DFT results

Crystal  Symmetry  System  Theory  Volume [Å³/atom]
Zr3HfC2N2  Cm  biaxial ε∥ = +1.5%, (100) plane  PET-MAD-S 1.6 (machine-learned potential)  12.7